Simulation summary

## reactant complex of the gas-phase oxidative addition CuCp + HCl → CuHCpCl, spin singlet
ωB97X-D3(BJ) results
molar entropy at 298 K and 1 bar referenced to the isolated reactants: -97.4 J/(mol K)
Hirshfeld group charge Q of the atoms originating from the first reactant: -0.16 e

## the reactant complex of the gas-phase ligand exchange Al(CH3)2Cl + Si(CH3)3(N(CH3)2) → Al(N(CH3)2)(CH3)Cl + Si(CH3)4, singlet
ωB97X-D3(BJ) results
molar entropy at 298 K and 1 bar referenced to the isolated reactants: -218.4 J/(mol K)
Hirshfeld group charge Q of the atoms originating from the first reactant: -0.32 e

## product complex of the gas-phase protolysis MoO2(acac)2 + HCl → MoO2(acac)Cl + Hacac, singlet; Hacac: acetylacetone (enol), acac: acetylacetonate
ωB97X-D3(BJ) results
molar entropy at 298 K and 1 bar referenced to the isolated reactants: -132.5 J/(mol K)
Hirshfeld group charge Q of the atoms originating from the first reactant: 0.11 e

## prereaction complex for the ligand exchange MoO2I2(g) + Al(C2H5)3(g) → MoO2(C2H5)I(g) + Al(C2H5)2I(g), spin singlet
ωB97X-D3(BJ) results
molar entropy at 298 K and 1 bar referenced to the isolated reactants: -181.3 J/(mol K)
d(O–Al) of the additional bond between the reactants: 2.04 Å
bond order (Mayer) of the additional O···Al bonding interaction between the reactants: 0.33
Hirshfeld group charge Q of the atoms originating from the first reactant: 0.25 e

## product complex of the gas-phase protolysis Nb(N(CH3)2)5 + N2H4 → Nb(N(CH3)2)4(NH2NH) + HN(CH3)2, spin singlet
ωB97X-D3(BJ) results
molar entropy at 298 K and 1 bar referenced to the isolated reactants: -184.1 J/(mol K)
Hirshfeld group charge Q of the atoms originating from the first reactant: 0.04 e

## product complex of the gas-phase protolysis Ru(CH3)Cp(CO)2 + HI → Ru(CH3)I(CO)2 + CpH, spin singlet
ωB97X-D3(BJ) results
molar entropy at 298 K and 1 bar referenced to the isolated reactants: -152.5 J/(mol K)
Hirshfeld group charge Q of the atoms originating from the first reactant: 0.24 e

## product-side complex on the gas-phase ligand-exchange pathway from SnCl2 + Al(C2H5)3 to Sn(C2H5)Cl + Al(C2H5)2Cl, spin singlet
ωB97X-D3(BJ) results
molar entropy at 298 K and 1 bar referenced to the isolated reactants: -177.2 J/(mol K)
d(Cl–Al) of the additional bond between the reactants: 2.30 Å
bond order (Mayer) of the additional Cl···Al bonding interaction between the reactants: 0.63
Hirshfeld group charge Q of the atoms originating from the first reactant: 0.10 e

## the reactant complex of the gas-phase oxidative addition MoI4 + CH3OH → MoH(CH3O)I4, triplet
ωB97X-D3(BJ) results
molar entropy at 298 K and 1 bar referenced to the isolated reactants: -142.5 J/(mol K)
Hirshfeld group charge Q of the atoms originating from the first reactant: -0.16 e
net spin population on the first reactant fragment: 1.96

## reactant complex of the gas-phase reaction Mo(MeCp)(CO)(NO) + Si(NH2)(OSiH3)3 → MoH(NHSi(OSiH3)3)(MeCp)(CO)(NO), singlet; second reactant: a molecular model of an amino group on oxide; surface modeled: silicon oxynitride
ωB97X-D3(BJ) results
molar entropy at 298 K and 1 bar referenced to the isolated reactants: -223.4 J/(mol K)
d(Mo–Si) of the additional bond between the reactants: 2.47 Å
bond order (Mayer) of the additional Mo···Si bonding interaction between the reactants: 0.74
d(Mo–H) of the additional bond between the reactants: 1.73 Å
bond order (Mayer) of the additional Mo···H bonding interaction between the reactants: 0.60
Hirshfeld group charge Q of the atoms originating from the first reactant: 0.20 e

## intermediate of the gas-phase ligand exchange Ir(EtCp)(cod) + AlH3 → IrH(cod) + AlH2(EtCp), singlet, with both the old and the new bonds; cod: 1,5-cyclooctadiene
ωB97X-D3(BJ) results
molar entropy at 298 K and 1 bar referenced to the isolated reactants: -167.5 J/(mol K)
d(Ir–Al) of the additional bond between the reactants: 2.43 Å
bond order (Mayer) of the additional Ir···Al bonding interaction between the reactants: 0.58
d(Ir–H) of the additional bond between the reactants: 1.74 Å
bond order (Mayer) of the additional Ir···H bonding interaction between the reactants: 0.45
Hirshfeld group charge Q of the atoms originating from the first reactant: -0.14 e

## reactant complex of the gas-phase reaction Ru(cyclo[CHCHCHCHN])(EtCp) + Si(O)(OSiH3)3 → Ru(cyclo[C(CHCH3)CHCHCHCH])(cyclo[CHCHCHCHN]) + Si(OH)(OSiH3)3, doublet; second reactant: a molecular model of a non-bridging oxygen, which is an Si-O radical; surface modeled: silica
ωB97X-D3(BJ) results
molar entropy at 298 K and 1 bar referenced to the isolated reactants: -226.3 J/(mol K)
d(Ru–O) of the additional bond between the reactants: 2.07 Å
bond order (Mayer) of the additional Ru···O bonding interaction between the reactants: 0.49
Hirshfeld group charge Q of the atoms originating from the first reactant: 0.56 e
net spin population on the first reactant fragment: 0.89

## prereaction complex for the ligand exchange TiH3I(g) + SiH4(g) → TiH4(g) + SiH3I(g), spin singlet
ωB97X-D3(BJ) results
molar entropy at 298 K and 1 bar referenced to the isolated reactants: -132.4 J/(mol K)
d(Ti–Si) of the additional bond between the reactants: 2.50 Å
bond order (Mayer) of the additional Ti···Si bonding interaction between the reactants: 0.57
d(Ti–H) of the additional bond between the reactants: 1.98 Å
bond order (Mayer) of the additional Ti···H bonding interaction between the reactants: 0.25
d(H–Si) of the additional bond between the reactants: 1.92 Å

## the reactant complex of the gas-phase silylation InF3 + Si2Cl6 → In(SiCl3)F2 + SiCl3F, singlet
ωB97X-D3(BJ) results
molar entropy at 298 K and 1 bar referenced to the isolated reactants: -155.7 J/(mol K)
d(In–Cl) of the additional bond between the reactants: 2.59 Å
bond order (Mayer) of the additional In···Cl bonding interaction between the reactants: 0.35
Hirshfeld group charge Q of the atoms originating from the first reactant: -0.22 e

## product complex in the MoF5 + GeH3F abstraction channel of the gas-phase MoF6 + GeH3 reaction, doublet state
ωB97X-D3(BJ) results
molar entropy at 298 K and 1 bar referenced to the isolated reactants: -114.0 J/(mol K)
Hirshfeld group charge Q of the atoms originating from the first reactant: -0.37 e
net spin population on the first reactant fragment: 1.00

## pre-reaction complex for the gas-phase abstraction reaction BBr3 + GeH3 → BBr2 + GeH3Br, doublet state
ωB97X-D3(BJ) results
molar entropy at 298 K and 1 bar referenced to the isolated reactants: -150.8 J/(mol K)
d(B–Ge) of the additional bond between the reactants: 2.28 Å
bond order (Mayer) of the additional B···Ge bonding interaction between the reactants: 0.57
Hirshfeld group charge Q of the atoms originating from the first reactant: -0.16 e
net spin population on the first reactant fragment: 0.61

## exit-channel complex of the gas-phase ligand exchange IrCl(CO)3 + Al(N(CH3)2)3 → Ir(N(CH3)2)(CO)3 + Al(N(CH3)2)2Cl, spin singlet
ωB97X-D3(BJ) results
molar entropy at 298 K and 1 bar referenced to the isolated reactants: -219.8 J/(mol K)
d(Ir–N) of the additional bond between the reactants: 2.16 Å
bond order (Mayer) of the additional Ir···N bonding interaction between the reactants: 0.40
Hirshfeld group charge Q of the atoms originating from the first reactant: -0.10 e

## product complex of the gas-phase protolysis Sn(N(CH3)2)4 + N2H4 → Sn(N(CH3)2)3(NH2NH) + HN(CH3)2, spin singlet
ωB97X-D3(BJ) results
molar entropy at 298 K and 1 bar referenced to the isolated reactants: -171.5 J/(mol K)
Hirshfeld group charge Q of the atoms originating from the first reactant: 0.04 e

## product complex of the gas-phase ligand exchange Nb((CH3)3CN)(N(CH3)2)3 + Si2H6 → NbH((CH3)3CN)(N(CH3)2)2 + CH3N(CH3)SiH2SiH3, spin singlet
ωB97X-D3(BJ) results
molar entropy at 298 K and 1 bar referenced to the isolated reactants: -184.2 J/(mol K)
Hirshfeld group charge Q of the atoms originating from the first reactant: 0.14 e

## an intermediate of the gas-phase ligand exchange TaH3Cp2 + AlH3 → TaH4Cp + AlH2Cp, singlet, with both the old and the new bonds
ωB97X-D3(BJ) results
molar entropy at 298 K and 1 bar referenced to the isolated reactants: -149.4 J/(mol K)
d(Ta–Al) of the additional bond between the reactants: 2.70 Å
bond order (Mayer) of the additional Ta···Al bonding interaction between the reactants: 0.47
d(Ta–H) of the additional bond between the reactants: 1.89 Å
bond order (Mayer) of the additional Ta···H bonding interaction between the reactants: 0.46
Hirshfeld group charge Q of the atoms originating from the first reactant: 0.00 e

## encounter complex in the gas-phase protolytic reaction of BBr2OCH3 with CH3OH yielding BBr(OCH3)2 and HBr, spin singlet
ωB97X-D3(BJ) results
molar entropy at 298 K and 1 bar referenced to the isolated reactants: -169.1 J/(mol K)
Hirshfeld group charge Q of the atoms originating from the first reactant: -0.38 e

## an intermediate of the gas-phase ligand exchange Ti(CH3)2Cp2 + AlH3 → TiH(CH3)2Cp + AlH2Cp, singlet, with both the old and the new bonds
ωB97X-D3(BJ) results
molar entropy at 298 K and 1 bar referenced to the isolated reactants: -142.9 J/(mol K)
d(Ti–Al) of the additional bond between the reactants: 3.25 Å
bond order (Mayer) of the additional Ti···Al bonding interaction between the reactants: 0.24
Hirshfeld group charge Q of the atoms originating from the first reactant: 0.16 e

## reaction intermediate of Zr(C2H5)Cl3 + Zn(C2H5)2 → Zr(C2H5)2Cl2 + Zn(C2H5)Cl (ligand exchange, gas phase), spin singlet, new bonds made and old ones not yet broken, off-path
ωB97X-D3(BJ) results
molar entropy at 298 K and 1 bar referenced to the isolated reactants: -210.5 J/(mol K)
d(Zr–C) of the additional bond between the reactants: 2.58 Å
bond order (Mayer) of the additional Zr···C bonding interaction between the reactants: 0.26
d(Zr–H) of the additional bond between the reactants: 2.15 Å
bond order (Mayer) of the additional Zr···H bonding interaction between the reactants: 0.16
d(Cl–Zn) of the additional bond between the reactants: 2.47 Å

## the reactant complex of the gas-phase oxidative addition Ru(dmbd)(CO)2 + HBr → RuH(dmbd)Br(CO)2, singlet; dmbd: 2,3-dimethylbutadiene
ωB97X-D3(BJ) results
molar entropy at 298 K and 1 bar referenced to the isolated reactants: -140.1 J/(mol K)
Hirshfeld group charge Q of the atoms originating from the first reactant: -0.18 e

## intermediate of the gas-phase ligand exchange Cu(dmap)2 + AlH(CH3)2 → CuH(dmap) + Al(dmap)(CH3)2, doublet, with both the old and the new bonds; dmap: 1-dimethylamino-2-propoxide
ωB97X-D3(BJ) results
molar entropy at 298 K and 1 bar referenced to the isolated reactants: -187.3 J/(mol K)
d(Cu–Al) of the additional bond between the reactants: 2.64 Å
bond order (Mayer) of the additional Cu···Al bonding interaction between the reactants: 0.26
Hirshfeld group charge Q of the atoms originating from the first reactant: 0.23 e
net spin population on the first reactant fragment: 0.93

## intermediate in the gas-phase protonolysis reaction SiCl(CH3)3 + PH3 → CH3Si(CH3)2PH2 + HCl, singlet state, with the old H-P and the new Si-P as its only reacting bonds
ωB97X-D3(BJ) results
molar entropy at 298 K and 1 bar referenced to the isolated reactants: -142.1 J/(mol K)
d(Cl–P) of the additional bond between the reactants: 2.48 Å
bond order (Mayer) of the additional Cl···P bonding interaction between the reactants: 0.51
Hirshfeld group charge Q of the atoms originating from the first reactant: -0.24 e

## encounter complex in the gas-phase protolytic reaction of Mo(CH3O)Cl4 with CH3OH yielding Mo(CH3O)2Cl3 and HCl, doublet state
ωB97X-D3(BJ) results
molar entropy at 298 K and 1 bar referenced to the isolated reactants: -172.3 J/(mol K)
Hirshfeld group charge Q of the atoms originating from the first reactant: -0.19 e
net spin population on the first reactant fragment: 1.00

## prereaction complex for the ligand exchange Hf(CH3)2I2(g) + Al(CH3)3(g) → Hf(CH3)3I(g) + Al(CH3)2I(g), spin singlet
ωB97X-D3(BJ) results
molar entropy at 298 K and 1 bar referenced to the isolated reactants: -208.3 J/(mol K)
d(Hf–Al) of the additional bond between the reactants: 2.64 Å
bond order (Mayer) of the additional Hf···Al bonding interaction between the reactants: 0.29
d(Hf–C) of the additional bond between the reactants: 2.56 Å
bond order (Mayer) of the additional Hf···C bonding interaction between the reactants: 0.45
d(C–Al) of the additional bond between the reactants: 2.03 Å

## product-side complex on the gas-phase ligand-exchange pathway from HfI4 + GeH4 to HfHI3 + GeH3I, spin singlet
ωB97X-D3(BJ) results
molar entropy at 298 K and 1 bar referenced to the isolated reactants: -117.1 J/(mol K)
Hirshfeld group charge Q of the atoms originating from the first reactant: -0.03 e

## reactant complex of the gas-phase ligand exchange Ta((CH3)3CN)(N(CH3)2)3 + BH3 → TaH((CH3)3CN)(N(CH3)2)2 + BH2N(CH3)2, spin singlet
ωB97X-D3(BJ) results
molar entropy at 298 K and 1 bar referenced to the isolated reactants: -161.1 J/(mol K)
d(Ta–B) of the additional bond between the reactants: 2.55 Å
bond order (Mayer) of the additional Ta···B bonding interaction between the reactants: 0.23
d(N–B) of the additional bond between the reactants: 1.56 Å
bond order (Mayer) of the additional N···B bonding interaction between the reactants: 0.65
Hirshfeld group charge Q of the atoms originating from the first reactant: 0.32 e

## reactant complex of the gas-phase abstraction Pt(CH3)3Cp + H → Pt(CH2)(CH3)2Cp + H2, doublet state
ωB97X-D3(BJ) results
molar entropy at 298 K and 1 bar referenced to the isolated reactants: -55.4 J/(mol K)

## the reactant complex of the gas-phase protolysis Mo(OH)2Cl3 + H2O → Mo(OH)3Cl2 + HCl, doublet
ωB97X-D3(BJ) results
molar entropy at 298 K and 1 bar referenced to the isolated reactants: -144.5 J/(mol K)
Hirshfeld group charge Q of the atoms originating from the first reactant: -0.19 e
net spin population on the first reactant fragment: 0.99

## the reactant complex of the gas-phase abstraction MoCl4 + SiCl3 → MoCl3 + SiCl4, quartet
ωB97X-D3(BJ) results
molar entropy at 298 K and 1 bar referenced to the isolated reactants: -174.0 J/(mol K)
d(Mo–Si) of the additional bond between the reactants: 2.76 Å
bond order (Mayer) of the additional Mo···Si bonding interaction between the reactants: 0.42
Hirshfeld group charge Q of the atoms originating from the first reactant: -0.07 e
net spin population on the first reactant fragment: 2.43